We ran PET-MAD-S 1.6+D3(BJ) (machine-learned potential) on monoclinic InAl4BiSb4 [Cm] and found that its bulk modulus B is 49 GPa.
We ran rev-vdW-DF2 on rhombohedral LiTlO [R-3m] and found that its bulk modulus B is 34 GPa.
We ran rVV10 on Li2HOCl [P4mm] and found that its bulk modulus B is 31 GPa.
When monoclinic Bi4Se4IBr3 [Cm] is calculated with PET-OMat-S+D3(BJ) (machine-learned potential), the bulk modulus B is 20 GPa.
We ran PBEsol on MgHfZrZn [P4mm] and found that its bulk modulus B is 80 GPa.
We ran HSE06 on trigonal TaNbMo4 [P-3m1] and found that its bulk modulus B is 257 GPa.
We ran vdW-DF-C09 on rhombohedral Ba3Mg3Sb2AsH3 [R3] and found that its bulk modulus B is 38 GPa.
We ran PBEsol on ZrW2Si2 [P4/mbm] and found that its bulk modulus B is 207 GPa.
When monoclinic AgZnGaSe3 [Cm] is calculated with PBEsol, the bulk modulus B is 61 GPa.
When monoclinic In5GaSe6 [Cm] is calculated with PET-OMat-S+D3(BJ) (machine-learned potential), the bulk modulus B is 26 GPa.
We ran PBEsol on trigonal Ca3STe2 [P-3m1] and found that its bulk modulus B is 46 GPa.
We ran PET-MAD-S 1.6 (machine-learned potential) on tetragonal Mg2Cd3ZnS6 [P-4m2] and found that its bulk modulus B is 62 GPa.
When tetragonal K2TeO4 [I4/mmm] is calculated with PET-OMat-S (machine-learned potential), the bulk modulus B is 61 GPa.
When orthorhombic PbGe3 [Cmcm] is calculated with PET-MAD-S 1.6 (machine-learned potential), the bulk modulus B is 51 GPa.
When BeAg2SiSe4 [I-4] is calculated with PET-OMat-S (machine-learned potential), the bulk modulus B is 56 GPa.
When BaAl2C2 [P-3m1] is calculated with PBEsol, the bulk modulus B is 111 GPa.
When tetragonal AgCuHgSiTe4 [I-4] is calculated with PET-OMat-S (machine-learned potential), the bulk modulus B is 42 GPa.
When HfTi3Sn8 [P422] is calculated with PBEsol, the bulk modulus B is 66 GPa.
We ran PBEsol on TiRhBi [F-43m] and found that its bulk modulus B is 139 GPa.
We ran PET-MAD-S 1.6 (machine-learned potential) on monoclinic Ag3Tl3Te5Se [Cm] and found that its bulk modulus B is 44 GPa.
When monoclinic HgPb2I2Cl2 [Cm] is calculated with PBEsol, the bulk modulus B is 12 GPa.
We ran HSEsol on Ru4Zn3NiP4 [P-43m] and found that its bulk modulus B is 209 GPa.
When cubic AgIBr6 [Fm-3m] is calculated with PBEsol, the bulk modulus B is 30 GPa.
When WMoGa [I4mm] is calculated with PBEsol, the bulk modulus B is 227 GPa.
We ran LDA on Sn2Si3Ge3 [Pm] and found that its bulk modulus B is 70 GPa.
When Sc2HfO2 [Immm] is calculated with PBEsol, the bulk modulus B is 159 GPa.
We ran GAM on orthorhombic In3AlAs2Sb2 [Pmm2] and found that its bulk modulus B is 38 GPa.
We ran SevenNet-0 (machine-learned potential) on orthorhombic Mn2FeSn3 [Cmmm] and found that its bulk modulus B is 90 GPa.
We ran PET-OMat-S (machine-learned potential) on In3AlAs2Bi2 [P3m1] and found that its bulk modulus B is 38 GPa.
We ran PBEsol on tetragonal MgNb2Si2 [P4/mbm] and found that its bulk modulus B is 154 GPa.
When hexagonal Cs3BO3 [P63/m] is calculated with PBEsol, the bulk modulus B is 10 GPa.
When monoclinic Ra3SrCa2Se3Te3 [Cm] is calculated with PET-MAD-S 1.6 (machine-learned potential), the bulk modulus B is 35 GPa.